Ti$_3$NiPt$_3$Bi$_4$ (No. 8) was studied in PBEsol, where its volume equals 22 Å³ per atom.